Simulation summary

Q: What does WC give for WC-type VN?
A: The density of states at the Fermi level is 0.140 states/eV per atom.

Task: estimate the DFT-PBEsol result for Tl2TaNbS5O in Pmmm (remark: doubtful).
Answer: density of states at the Fermi level 0.221 states/eV per atom